DFT results

a free-standing (011) film of 5 cation layers cut from polar orthorhombic (Pca21) Hf0.5Zr0.5O2, polar axis c, Hf and Zr in alternate planes, bare | r2SCAN+rVV10 (remark: this method missed its lab check; it may have no barrier to the lower form; only metastable) | change from the bulk in the spacing between cation layers 1 and 2 (counted from the polarization's positive face): -22.2 % | change from the bulk in the spacing between cation layers 2 and 3 (counted from the polarization's positive face): 10.0 % | change from the bulk in the spacing between cation layers 3 and 4 (counted from the polarization's positive face): 4.7 % | change from the bulk in the spacing between cation layers 4 and 5 (counted from the polarization's positive face): -13.0 %
Pbcn ZrO2 (100) slab in vacuum (2 cation layers), indices defined for lattice constants 5.0, 5.6, 5.2 Å, nothing adsorbed | r2SCAN+rVV10 (remark: this method missed its lab check; the Pbcn crystal isn't quite a minimum; the film left that phase as it relaxed, and what it became depends on the search) | change from the bulk in the spacing between cation layers 1 and 2 (counted from the surface, mean of both faces): 9.3 %
a free-standing (110) film of 6 cation layers cut from tetragonal (P42/nmc) HfO2, indexed on a 3.6 × 3.6 × 5.2 Å cell, with 1 × (O replaced by 2 Cl) on each face per 26 Å² cell | r2SCAN+rVV10 (remark: not checked against measurements; the film left that phase as it relaxed, and what it became depends on the search) | change from the bulk in the spacing between cation layers 1 and 2 (counted from the surface, mean of both faces): 5.7 % | change from the bulk in the spacing between cation layers 2 and 3 (counted from the surface, mean of both faces): 4.5 % | change from the bulk in the spacing between cation layers 3 and 4 (counted from the surface, mean of both faces): 4.4 %